Simulation summary

Formula, System, Functional, d(C–H) of the reacting pair at the TS [Å], d(H–Ru) of the reacting pair at the TS [Å], d(C–Ru) of the reacting pair at the TS [Å]
Ru(0001) (clean surface), "reaction HfCp2Me2 → C12H15Hf* + H* (by C-H scission; HfCp2Me2 = bis(cyclopentadienyl)dimethylhafnium) at a full inhibitor layer of bis(dimethylamino)dimethylsilane (bound by SiMe2(NMe2)2 → SiC6H17N2* + ½ H2; 1.9 per nm²), less one molecule per cell,, supercell area of 1.57 nm²", r2SCAN+rVV10, 1.45, 1.69, 2.10